- bond-breaking step that turns adsorbed SiF2CH3 into adsorbed SiFCH3 plus fluorine adatom on Ni/Si-terminated NiSi(111): rev-vdW-DF2 Si-F distance in the transition state (breaking bond) 2.12 Å, magnitude of the transition state's imaginary frequency (rigid slab) 106 cm-1, net Bader charge on the adsorbate in the transition state -0.41 e, zero-point correction to the forward barrier -0.04 eV
- SiF3N(CH3)2_ads → SiF2N(CH3)2_ads + F_ads on silicon-terminated tetragonal MoSi2(112): rev-vdW-DF2 Si-F distance in the transition state (breaking bond) 1.88 Å, magnitude of the transition state's imaginary frequency (rigid slab) 93 cm-1, net Bader charge on the adsorbate in the transition state -0.90 e, zero-point correction to the forward barrier -0.03 eV
- elementary step SiFCH3* → SiCH3* + F* on the Si-terminated (011) surface of PtSi (axes b < a < c): rev-vdW-DF2 Si-F distance in the transition state (breaking bond) 2.22 Å, magnitude of the transition state's imaginary frequency (rigid slab) 98 cm-1, net Bader charge on the adsorbate in the transition state 0.32 e, zero-point correction to the forward barrier -0.02 eV
- the reaction SiF3* → SiF2* + F* on Si-terminated MnP-type RhSi(011) (axes b < a < c): rev-vdW-DF2 Si-F distance in the transition state (breaking bond) 1.95 Å, magnitude of the transition state's imaginary frequency (rigid slab) 25 cm-1, net Bader charge on the adsorbate in the transition state -0.33 e, zero-point correction to the forward barrier -0.03 eV